DFT results

V_O + 2F defect close to the Si₄O₅N₂/Si(001) interface, 0.6 Å deep in a-Si₄O₅N₂, measured from interface 1
functional: hybrid DFT (HSE06)
remark: one site in one model; its depth differs with its charge; not checked against measurements
binding energy (positive if bound) relative to 2 separate atoms of interstitial F 4.7 Å into the amorphous Si4O5N2 (Fermi level at the VBM of Si): 5.39 eV
binding energy (positive if bound) relative to 2 separate atoms of interstitial F 4.7 Å into the amorphous Si4O5N2 (Fermi level at mid-gap of Si): 4.27 eV
binding energy (positive if bound) relative to 2 separate atoms of interstitial F 4.7 Å into the amorphous Si4O5N2 (Fermi level at the CBM of Si): 3.14 eV